According to PBEsol, TiPtGe2(010) [Pmc2_1, No. 26] (6.4 Å film) has a surface formation energy of 1.53 J/m².
At the r2SCAN level, ordered Zr0.75Ti0.25As(11-20) [P3m1, No. 156] (3.7 Å film) shows a surface formation energy of 1.09 J/m².
According to HSE06, MgHf2Ir3(101) [P4/mmm, No. 123] (6.0 Å film) (remark: doubtful: it includes the strain energy of another functional's geometry) has a surface formation energy of 2.38 J/m².
At the PBEsol level, Pb5Sn2S7(010) [P-1, No. 2] (13.0 Å film) shows a surface formation energy of 0.29 J/m².